{"formula": "InGa3As2Sb2", "sg": "C2", "case": "Al substituting for In, 1 in 4", "xc": "DFT (LDA)", "remark": "doubtful: it includes the strain energy of another functional's geometry", "substitution energy [eV]": -0.3}
{"formula": "Mn6B2Si", "sg": "Immm, No. 71", "case": "Ni(Mn) (3-fold site), 1 in every 24 substituted", "xc": "DFT (r2SCAN)", "remark": "doubtful: it includes the strain energy of another functional's geometry", "substitution energy [eV]": -3.4}
{"formula": "Al2GaCu9", "sg": "P4/mmm, No. 123", "case": "Si(Al), 1 in every 8 substituted", "xc": "optPBE-vdW", "remark": "doubtful: it includes the strain energy of another functional's geometry", "substitution energy [eV]": 0.8}
{"formula": "zinc-blende mercuric telluride", "case": "Fe(Hg), 1 in every 16 substituted", "xc": "DFT (r2SCAN)", "remark": "doubtful", "substitution energy [eV]": 0.6}
{"formula": "BaSr2S3", "sg": "Immm", "case": "Lu substituting for Sr, 1 in 10", "xc": "DFT (LDA)", "remark": "doubtful: it includes the strain energy of another functional's geometry", "substitution energy [eV]": 0.7}
{"formula": "GeSi4C4Sn", "sg": "Cm, No. 8", "case": "Bi(Ge), 1 in every 5 substituted", "xc": "PET-MAD-S 1.6 (machine-learned potential)", "substitution energy [eV]": 2.0}
{"formula": "Sn3WS4Se4", "sg": "R3m, No. 160", "case": "P(S) (next to 3 Sn), 1 in every 8 substituted", "xc": "r²SCAN+SOC", "remark": "doubtful: it includes the strain energy of another functional's geometry", "substitution energy [eV]": 1.5}
{"formula": "InPt2Mg", "sg": "P4/mmm, No. 123", "case": "Ag(Pt), 1 in every 16 substituted", "xc": "DFT-PBEsol", "substitution energy [eV]": 1.3}
{"formula": "MnLiPO5", "sg": "P-1, No. 2", "case": "N(P), 1 in every 4 substituted", "xc": "hybrid DFT (HSE06)", "substitution energy [eV]": 10.3}
{"formula": "cubic cuprous nitride", "case": "Rh(Cu), 1 in every 24 substituted", "xc": "vdW-DF-cx", "remark": "doubtful: it includes the strain energy of another functional's geometry", "substitution energy [eV]": 1.2}
{"formula": "hexagonal GST-147", "case": "Si(Sb) (site 1 of 2), 1 in every 16 substituted", "xc": "mBEEF", "remark": "doubtful: it includes the strain energy of another functional's geometry", "substitution energy [eV]": 1.1}
{"formula": "Ga4In2As3Sb3", "sg": "P31m, No. 157", "case": "Cd(In), 1 in every 6 substituted", "xc": "MACE-MPA-0 (machine-learned potential)", "substitution energy [eV]": 0.1}
{"formula": "Co3La3Sb", "sg": "P63/m, No. 176", "case": "Bi(Sb), 1 in every 4 substituted", "xc": "AM05", "remark": "doubtful: it includes the strain energy of another functional's geometry", "substitution energy [eV]": 0.5}
{"formula": "FeIn2Se4 (iron indium selenide)", "sg": "I-4, No. 82", "case": "Cu(Fe), 1 in every 5 substituted", "xc": "MACE-MPA-0 (machine-learned potential)", "substitution energy [eV]": -0.4}
{"formula": "NiMgSi", "sg": "I4/mmm, No. 139", "case": "Al(Si), 1 in every 10 substituted", "xc": "DFT-PBEsol", "substitution energy [eV]": 0.6}
{"formula": "RhNb", "sg": "Pmma, No. 51", "case": "Au(Rh) (site 1 of 2), 1 in every 12 substituted", "xc": "DFT-PBEsol", "substitution energy [eV]": 0.5}
{"formula": "MoTaN", "sg": "P4/nmm, No. 129", "case": "Mn(Mo), 1 in every 8 substituted", "xc": "DFT (LDA)", "remark": "doubtful: it includes the strain energy of another functional's geometry", "substitution energy [eV]": 0.2}
{"formula": "Ag3Sr7", "sg": "P63mc, No. 186", "case": "Au(Ag), 1 in every 12 substituted", "xc": "DFT (r2SCAN)", "substitution energy [eV]": -1.2}
{"formula": "In3B3P5As", "sg": "P3m1", "case": "Cd substituting for In (site 2 of 3), 1 in 9", "xc": "r²SCAN+SOC", "substitution energy [eV]": 0.2}
{"formula": "Cu13Au2", "sg": "P-1, No. 2", "case": "Li(Au), 1 in every 4 substituted", "xc": "DFT (LDA)", "remark": "doubtful: it includes the strain energy of another functional's geometry", "substitution energy [eV]": -0.3}
{"formula": "AlFeMnMo", "sg": "P4mm, No. 99", "case": "Ti(Mn), 1 in every 8 substituted", "xc": "MACE-MPA-0 (machine-learned potential)", "substitution energy [eV]": 0.3}
{"formula": "β-mercuric sulfide", "sg": "F-43m, No. 216", "case": "Ti(Hg), 1 in every 27 substituted", "xc": "MACE-MPA-0 (machine-learned potential)", "substitution energy [eV]": -2.5}
{"formula": "Ga2RuV5", "sg": "P-4m2, No. 115", "case": "Nb(V) (site 1 of 2), 1 in every 20 substituted", "xc": "r²SCAN+rVV10", "substitution energy [eV]": 0.4}
{"formula": "AlAgSe2O8", "sg": "C2/m, No. 12", "case": "Ge(Al), 1 in every 4 substituted", "xc": "DFT (r2SCAN)", "substitution energy [eV]": 6.0}
{"formula": "InSeO3F", "sg": "P21/m", "case": "P substituting for O (2-fold site), 1 in 12", "xc": "MACE-MPA-0 (machine-learned potential)", "substitution energy [eV]": 4.3}
{"formula": "NbCrCN", "sg": "R3m, No. 160", "case": "Sn(Nb), 1 in every 7 substituted", "xc": "BEEF-vdW", "remark": "doubtful: it includes the strain energy of another functional's geometry", "substitution energy [eV]": 5.2}
{"formula": "Sr2CuO3 (distrontium cuprate)", "sg": "Immm, No. 71", "case": "P(Cu), 1 in every 5 substituted", "xc": "WC", "remark": "doubtful: it includes the strain energy of another functional's geometry", "substitution energy [eV]": -1.3}
{"formula": "AgPtF4", "sg": "Fmmm, No. 69", "case": "Ir(Pt), 1 in every 4 substituted", "xc": "SOGGA", "remark": "doubtful: it includes the strain energy of another functional's geometry", "substitution energy [eV]": 0.3}
{"formula": "sudovikovite (platinum diselenide)", "case": "substitutional vanadium impurity at the platinum site, 1 in every 9 substituted", "xc": "PET-OMat-S (machine-learned potential)", "remark": "doubtful: it includes the strain energy of another functional's geometry", "substitution energy [eV]": 0.0}
{"formula": "In3Cu8Hf", "sg": "Cm, No. 8", "case": "Ag(In) (next to 12 Cu, 3 Hf and 1 In), 1 in every 9 substituted", "xc": "optPBE-vdW", "remark": "doubtful: it includes the strain energy of another functional's geometry", "substitution energy [eV]": -0.3}
{"formula": "CuYSi", "sg": "P63/mmc, No. 194", "case": "Ge(Si), 1 in every 8 substituted", "xc": "hybrid DFT (HSE06)", "substitution energy [eV]": -0.1}
{"formula": "In3AlP2Sb2", "sg": "Cmm2", "case": "Sn substituting for Sb, 1 in 8", "xc": "SevenNet-0 (machine-learned potential)", "substitution energy [eV]": 0.5}